Computed values

formula; symmetry; theory; remark; result
La3Mg7Rh4; C2/m; r2SCAN; -; (ρλ)_max (worst transport axis) 31.6 ×10⁻¹⁶ Ω m²
Y2Au8Ga; Immm; r2SCAN; -; mean atomic volume 19.6 Å3/atom
Fe2NiRh; Cmmm; r2SCAN; -; "principal component of the electric field gradient at the iron site -2.54 ×10²¹ V/m²; asymmetry parameter of the electric field gradient at Fe 0.67; principal component of the electric field gradient at the nickel site 4.46 ×10²¹ V/m²; asymmetry parameter of the electric field gradient at Ni 0.71; magnitude of the Ni quadrupole coupling constant 17.5 MHz; Ni NQR frequency ν_NQR (highest line) 9.45 MHz"
Fe5Ga3; Cmmm; r2SCAN; -; "normalized volume derivative of the magnetic moment, (V/M)(dM/dV) 0.57; inverse volume compressibility 146 GPa"
C21H14O2Se; P1; HSE06; -; theoretical bandgap 3.10 eV
Zn12Sn; I4/mmm; r2SCAN; -; electronic density of states at the Fermi level N(EF) 0.27 per eV per atom
Zr6RhTe2; P-62m; r2SCAN; -; "intraband plasma frequency 3.18 eV; RMS Fermi velocity 3.70 ×10⁵ m/s; ρ·λ 18.8 ×10⁻¹⁶ Ω m²; lowest free-carrier plasma energy 1.77 eV; max. plasma freq. 4.90 eV; figure of merit ρλ along the optimal transport axis 8.05 ×10⁻¹⁶ Ω m²"
CaPd2GaGe; P4/nmm; r2SCAN; -; "minimum palladium–germanium bond distance d_min 2.47 Å; minimum palladium–gallium bond distance d_min 2.55 Å; minimum calcium–germanium bond distance d_min 3.23 Å"
TbAg2Si2; I4/mmm; r2SCAN; metallic, and in good metals electrons carry most of the heat; "bulk/shear modulus ratio 1.79; longitudinal sound velocity 4.90 km s⁻¹; shear-wave speed cs 2.77 km s⁻¹; mean sound velocity vm 3.08 km s⁻¹; Debye temperature θD 348 K; lower limit of lattice thermal conductivity 0.84 W m-1 K-1"
SrRhSn2; Cmcm; r2SCAN; metallic, and in good metals electrons carry most of the heat; "bulk/shear modulus ratio 2.92; longitudinal sound velocity 3.86 km s⁻¹; shear-wave speed cs 1.87 km s⁻¹; mean sound velocity vm 2.10 km s⁻¹; Debye temperature θD 212 K; lower limit of lattice thermal conductivity 0.48 W m-1 K-1"
NdIBr2; C2/m; r2SCAN+rVV10 shifted to the HSE06 gap; 4f levels left out; "absorption threshold for vertical transitions at α = 1 μm⁻¹ 4.28 eV; theoretical absorption onset energy minus bandgap 0.32 eV; absorption threshold for vertical transitions at α = 10 μm⁻¹ 4.43 eV; coefficient of direct absorption for 589 nm light 0.00 per μm; ideal solar cell efficiency η (thickness L = 0.5 μm, direct absorption) 0.0 %"
C6H16F4N2Si; P21; r2SCAN+rVV10; -; "energy above the ground-state hull 116 meV per atom; atomization energy per atom 4.25 eV per atom; ρ_calc 1.61 g/cc"